{"formula": "G-phase Nb6Co16Si7 (111)", "xc": "r2SCAN", "surface energy [J/m2]": 2.68}
{"formula": "NbMo6 (21-37)", "sg": "R-3m", "xc": "r2SCAN", "surface energy [J/m2]": 3.07}
{"formula": "Ba2MnO3 (10-1)", "sg": "C2/c", "xc": "r²SCAN+U", "surface energy [J/m2]": 0.62}
{"formula": "Pd25Ge9 (11-20)", "sg": "P-3", "xc": "r²SCAN+rVV10", "surface energy [J/m2]": 1.77}